| formula | symmetry | system | functional | remark | surface formation energy [J m-2] |
|---|---|---|---|---|---|
| CaBi2O4 | C2/m | (001) surface | r2SCAN+rVV10 | - | 0.39 |
| MnNi2Pt | P4/mmm, tetragonal | (212) slab | r2SCAN meta-GGA | - | 2.18 |
| HgP2 | I4122, tetragonal | (321) slab | r2SCAN+rVV10 | - | 0.63 |
| AlSi2 | I41/amd, tetragonal | (105) slab | r2SCAN meta-GGA | - | 0.91 |
| Ni14BeGe5 | P4/nmm, tetragonal | (102) slab, spin polarization neglected | r2SCAN meta-GGA | - | 1.75 |
| La3TeI7 | P3m1, trigonal | (10-11) slab | r2SCAN+rVV10 | may be polar | 0.30 |
| ScMnCo4Al2 | P4/mmm, tetragonal | (001) slab | DFT (PBEsol) | - | 2.59 |
| GaHf2TaO8 | I-42m, tetragonal | (112) slab | DFT (PBEsol) | - | 1.21 |